Computed values

Formula, Space group, Case, Method, Result
InGa3S4, R3m, at 4 GPa, HSE06+D3(BJ), calculated band gap Eg 1.86 eV
LaNi4Co, Cmmm, -, BLYP, "near-Fermi-level density of states (DOS, window half-width ≈ 0.2 eV) 1.178 states/eV per atom; electron spin polarization in an energy window around EF -64.96 %; maximum site-projected spin moment 1.324 μB"